We ran EAM (force field) on Co3Fe5 (space group I4/mmm, No. 139) and found that its atomic volume is 11.5 Å3/atom.